InGaZnO4 quenched into the amorphous state at 3 K ps⁻¹, O atom (bonded to 2 In, 1 Ga and 1 Zn; 2.73 Å from the defect) at an O vacancy holding two H (charge 0; as two H on metals; the missing O was bonded to 2 In and 1 Ga; nearest metals Ga at 1.9 Å, In at 2.0 Å, In at 2.5 Å, Zn at 3.1 Å and Ga at 3.4 Å)
functional: LAK on r²SCAN geometries
remark: such values missed their lab check; a learned potential made the glass
quadrupole coupling C_Q of ¹⁷O: 2.78 MHz